MACE-MPA-0 (machine-learned potential) gives Na3Li5Se4 (P-43m) (remark: doubtful: the cell and its end members may not have kept one structure) an energy of mixing from Li2Se and Na2Se in the Fm-3m structure of 50.64 meV/atom.